When zinc and tin co-doped GaN, rocksalt phase, at 25% and 25% of the cation sites, respectively (stress-free, one quasi-random Ga24Zn12Sn12N48 cell) is calculated with r2SCAN+rVV10 (remark: this method missed its lab check), the relative energy with respect to the wurtzite phase is 583.3 meV per formula unit.
When zinc blende AlN doped with 4.17% Nd on the cation sites (stress-free, one quasi-random Al46Nd2N48 cell) is calculated with HSE06 on r2SCAN+rVV10 geometries (remark: not checked against measurements), the relative energy with respect to the wurtzite phase is 58.3 meV per formula unit.
We ran r2SCAN+rVV10 on beryllium and tin co-doped GaN, rocksalt phase, at 8.33% and 8.33% of the cation sites, respectively (stress-free, one quasi-random Ga40Be4Sn4N48 cell) (remark: this method missed its lab check) and found that its relative energy with respect to the wurtzite phase is 802.6 meV per formula unit.
We ran r2SCAN meta-GGA on zinc blende AlN with Ga on 16.7% of the cation sites and Y on 16.7% of the cation sites (stress-free, one quasi-random Al32Ga8Y8N48 cell) (remark: not checked against measurements) and found that its relative energy with respect to the wurtzite phase is 52.1 meV per formula unit.
We ran r2SCAN+rVV10 on layered hexagonal (held flat) BeO with Mg on 16.7% of the cation sites (stress-free, one quasi-random Be40Mg8O48 cell) (remark: not checked against measurements) and found that its relative energy with respect to the wurtzite phase is 252.4 meV per formula unit.
When beryllium and silicon co-doped AlN, rocksalt phase, at 4.17% and 4.17% of the cation sites, respectively (stress-free, one quasi-random Al44Be2Si2N48 cell) is calculated with r2SCAN meta-GGA (remark: the same calculation in r2SCAN+rVV10 missed its lab check), the relative energy with respect to the wurtzite phase is 392.5 meV per formula unit.
We ran DFT (PBEsol) on zinc blende AlN with Mg on 25% of the cation sites and Zr on 25% of the cation sites (stress-free, one quasi-random Al24Mg12Zr12N48 cell) (remark: not checked against measurements) and found that its relative energy with respect to the wurtzite phase is 165.4 meV per formula unit.
We ran r2SCAN+rVV10 on B3-type Al0.75Sc0.25N with cation-site occupancies of 8.33% Zn and 8.33% Ti (stress-free, one quasi-random Al28Sc12Ti4Zn4N48 cell) (remark: not checked against measurements) and found that its relative energy with respect to the wurtzite phase is 97.2 meV per formula unit.
We ran r2SCAN meta-GGA on B3 (zinc blende) AlN with 4.17% of the anion sites substituted by As (stress-free, Al48N46As2 cell) (remark: not checked against measurements) and found that its relative energy with respect to the wurtzite phase is 55.7 meV per formula unit.
When B3-type ZnO with cation-site occupancies of 4.17% Li and 4.17% Al (stress-free, one quasi-random Zn44Li2Al2O48 cell) is calculated with HSE06 on r2SCAN+rVV10 geometries (remark: not checked against measurements), the relative energy with respect to the wurtzite phase is 30.2 meV per formula unit.